Crystal, Symmetry, Functional, Formation energy [eV/atom]
Sr15Cu32MgO32, C2, B3LYP, -1.60